First-principles data

Crystal	Space group	Method	Result
Sn2In3Sr2	C2/m, #12	r2SCAN	mean Bader charge (Sr) 1.35 e; mean Bader charge (In) -0.35 e; mean Bader charge (Sn) -0.83 e
PtNa2H4	I4/mmm, #139	r2SCAN	mean Bader charge (Na) 0.86 e; mean Bader charge (Pt) -0.31 e; mean Bader charge (H) -0.35 e
GaZn3Y3	Imm2, #44	r2SCAN	mean Bader charge (Y) 1.49 e; mean Bader charge (Zn) -1.14 e; mean Bader charge (Ga) -1.05 e
SnGaHf4N2	P-6m2, #187	r2SCAN	mean Bader charge (Hf) 1.53 e; mean Bader charge (Ga) -1.13 e; mean Bader charge (Sn) -0.98 e; mean Bader charge (N) -2.00 e
PtPd3Y4	Pmm2, #25	r2SCAN	mean Bader charge (Y) 1.68 e; mean Bader charge (Pd) -1.59 e; mean Bader charge (Pt) -1.93 e
NiGeP	Pmn21, #31	r2SCAN	mean Bader charge (Ni) -0.03 e; mean Bader charge (Ge) 0.30 e; mean Bader charge (P) -0.28 e
Ag6Au2Sb	Immm	r2SCAN	mean Bader charge (Ag) 0.10 e; mean Bader charge (Au) -0.31 e; mean Bader charge (Sb) 0.00 e
Cu3Zr2	P4/nmm, #129	r2SCAN	mean Bader charge (Zr) 1.14 e; mean Bader charge (Cu) -0.71 e
Pd5TaP	P4/mmm, #123	r2SCAN	mean Bader charge (Ta) 1.61 e; mean Bader charge (Pd) -0.30 e; mean Bader charge (P) -0.11 e
promethium(III) fluoride	I4/mmm, #139	r2SCAN	mean Bader charge (Pm) 2.44 e; mean Bader charge (F) -0.81 e
Mg4MnPd15	P4/mmm	r2SCAN	mean Bader charge (Mg) 1.62 e; mean Bader charge (Mn) 0.99 e; mean Bader charge (Pd) -0.50 e
Fe3O2F2	Pmma, #51	r²SCAN+U	mean Bader charge (Fe) 1.47 e; mean Bader charge (O) -1.36 e; mean Bader charge (F) -0.84 e
Sc3Ni2PdSn3	P-62m	r2SCAN	mean Bader charge (Sc) 1.54 e; mean Bader charge (Ni) -1.14 e; mean Bader charge (Pd) -1.15 e; mean Bader charge (Sn) -0.40 e
SrTi4As6O24	R-3, #148	r2SCAN	mean Bader charge (Sr) 1.71 e; mean Bader charge (Ti) 2.44 e; mean Bader charge (As) 2.91 e; mean Bader charge (O) -1.21 e
MgZn2Mn3O8	P1	r²SCAN+U	mean Bader charge (Mg) 1.75 e; mean Bader charge (Zn) 1.33 e; mean Bader charge (Mn) 1.87 e; mean Bader charge (O) -1.25 e
Zn6Ba3Si4TeO20	C2/m, #12	r2SCAN	mean Bader charge (Ba) 1.67 e; mean Bader charge (Zn) 1.36 e; mean Bader charge (Si) 3.30 e; mean Bader charge (Te) 3.44 e; mean Bader charge (O) -1.49 e